{"compound": "L12 TiIr3", "space_group": "Pm-3m", "system": "at 2 GPa", "method": "HISS+SOC", "N(E) within ~0.2 eV of EF [states/eV per atom]": 0.423, "avg. Fermi velocity vF [10⁵ m/s]": 5.704, "Hill shear modulus [GPa]": 224.4, "Young's modulus E in the Hill approximation [GPa]": 557.1, "elastic modulus C11 [GPa]": 562.6, "elastic modulus C12 [GPa]": 256.4}
{"compound": "ZnHgSSe", "space_group": "P3m1", "system": "-4.5% biaxial strain in the (10-10) plane", "method": "DFT-r2SCAN", "remark": "without LO-TO splitting", "maximum zone-center phonon frequency (no LO-TO splitting) [cm⁻¹]": 321}
{"compound": "monoclinic SrCaIrGaO6", "space_group": "No. 8", "system": "-2% uniaxial strain along [001]", "method": "SevenNet-l3i5 (machine-learned potential)", "energy difference ΔE with respect to the unstrained lattice [meV per atom]": 2.799, "σ (uniaxial, tension positive) [GPa]": -3.678}
{"compound": "orthorhombic AgCd2AlS4", "space_group": "No. 40", "method": "DFT-HSE06", "atomic volume [Å^3/atom]": 23.5}